Computed values

| formula | symmetry | system | theory | remark | result | measured |
|---|---|---|---|---|---|---|
| Ca₂Ni₂O₅ | P4/mmm, no. 123 | +2.4% (110) biaxial strain | PET-OMAD-S (machine-learned potential) | - | cell volume per atom 11.3 Å³/atom | - |
| MgZn₂WN₄ | I4̄2m, no. 121 | - | DFT (PBEsol) | - | CBM effective mass 0.60 m0 | - |
| Mg₃Zn₃S₄Se₂ | P3m1, no. 156 | uniaxial strain ε = +1% along [11̄00] | DFT (r2SCAN) | - | mh* (harmonic average over directions) 0.512 m0; strain energy 0.464 meV per atom; uniaxial stress (tension positive) 0.723 GPa | - |
| TaIrCu₄ | F4̄3m, no. 216 | - | DFT (r2SCAN) | - | Poisson's ratio (Voigt–Reuss–Hill average) 0.315; polycrystalline P-wave velocity 5.147 km/s; isotropic aggregate VS 2.676 km/s; Debye temperature from elastic constants 383.6 K | - |
| alpha-arsenic | - | uniaxial strain ε = -1% along [11̄00] | DFT (LDA) | - | strain energy 0.586 meV per atom; uniaxial stress (tension positive) -1.035 GPa | - |
| μ-Nb₇Co₆ | - | - | DFT (r2SCAN) | - | unit-cell parameter a 4.954 Å; unit-cell edge length c 25.87 Å; mass per unit volume 9.095 g/cm3; average nearest-neighbor distance 2.530 Å | - |
| SnSb₃ | R3̄m, no. 166 | uniaxial strain ε = -2% along [112̄0] | DFT (r2SCAN) | - | N(E) within ~0.2 eV of EF 0.290 states/eV per atom; strain energy 2.529 meV per atom; uniaxial stress (tension positive) -1.357 GPa | - |
| Y₃PdAg₂ | P4/mmm, no. 123 | - | DFT (r2SCAN) | - | elastic modulus C33 115.7 GPa; elastic modulus C44 31.02 GPa; Poisson's ratio (Voigt–Reuss–Hill average) 0.322; polycrystalline P-wave velocity 4.141 km/s; isotropic aggregate VS 2.120 km/s; Debye temperature from elastic constants 248.5 K | - |
| SrZn5Se6 | C2/m | - | hybrid DFT (HSE06) | - | theoretical energy band gap 1.77 eV | - |
| Co2BiCu2In | P3m1 | - | DFT (PBEsol) | - | heat of formation 0.31 eV/atom | - |
| BeMnSe₂ | I4̄2d, no. 122 | - | DFT (LDA) | - | CBM effective mass 2.04 m0 | - |
| Hg7In | Fm-3m | - | DFT (PBEsol) | - | N(E) within ~0.2 eV of EF 0.284 states/eV per atom; elastic modulus C11 29.18 GPa; elastic modulus C12 36.62 GPa; elastic modulus C44 7.49 GPa | - |
| Sn2ZrS4Te2 | P-3m1 | - | r2SCAN+rVV10 | - | cell volume per atom 26.0 Å³/atom | - |
| ferberite (FeWO4) | P2/c | - | PBEsol+DMFT | - | theoretical energy band gap 1.45 eV | - |
| MgRuAl | Amm2, no. 38 | - | PET-MAD-S 1.6 (machine-learned potential) | without LO-TO splitting | top zone-centre optical mode 423 1/cm | - |
| Ta5Os | P4/mmm | - | r2SCAN-L | - | N(E) within ~0.2 eV of EF 0.715 states/eV per atom | - |
| C₇H₅Br₂NO₂ | P1̄, no. 2 | uniaxial strain ε = -1% along [001] | r2SCAN+rVV10 | - | mh* (harmonic average over directions) 2.598 m0; strain energy 0.029 meV per atom; uniaxial stress (tension positive) -0.054 GPa | - |
| Tl3AsO4 | P-43n | - | DFT (r2SCAN) | doubtful | CBM effective mass 0.50 m0 | - |
| RaMoF6 | R-3m | +1% biaxial strain in the (11-20) plane | DFT (r2SCAN) | - | (112̄0) out-of-plane strain -0.762 % | - |
| Zr3Co4Ge4 | Immm | - | DFT (r2SCAN) | - | N(E) within ~0.4 eV of EF 0.679 states/eV per atom | - |
| MoPd4Ag | Pmmm | +2.4% biaxial strain in the (010) plane, other dimensions held | EAM (force field) | - | strain energy 16.05 meV per atom; average of the two in-plane principal stresses (tension taken as positive) 6.389 GPa | - |
| cotunnite (plumbous chloride) | Pnma, no. 62 | - | hybrid DFT (HSE06) | - | theoretical minimum direct band gap 4.997 eV | band gap = 4.88 eV (orthorhombic, 298 K) |
| Ca₂LaTaO₆ | R3̄, no. 148 | - | SOGGA | - | cell volume per atom 14.2 Å³/atom | - |
| Rh₃NiAl₆ | Amm2, no. 38 | at a pressure of 12 GPa | hybrid DFT (HSE06) | - | theoretical energy band gap 0.00 eV | - |